Simulation summary

Task: estimate the r2SCAN result for Ga$_{10}$Zn$_3$GeAs$_{14}$ [C2, no. 5].
Answer: mass per unit volume 5.28 g/cm3, signed distance to the hull of all other phases (positive above) 26 meV/atom, atomisation energy per atom 3.11 eV/atom and D(E$_F$) 0.22 per eV per atom

Task: estimate the r2SCAN result for Sn$_4$AgPd$_3$ [P6$_3$/mmc, no. 194].
Answer: mass per unit volume 9.00 g/cm3, signed distance to the hull of all other phases (positive above) 42 meV/atom, atomisation energy per atom 3.86 eV/atom and D(E$_F$) 0.41 per eV per atom

Task: estimate the r2SCAN result for Hg$_5$Hf$_9$C$_8$ [C2/m, no. 12].
Answer: mass per unit volume 12.88 g/cm3, signed distance to the hull of all other phases (positive above) 14 meV/atom, atomisation energy per atom 6.29 eV/atom and D(E$_F$) 0.28 per eV per atom

Task: estimate the r2SCAN result for HgNa$_4$Te$_2$ [P4/mmm, no. 123].
Answer: mass per unit volume 4.37 g/cm3, signed distance to the hull of all other phases (positive above) 47 meV/atom and atomisation energy per atom 2.25 eV/atom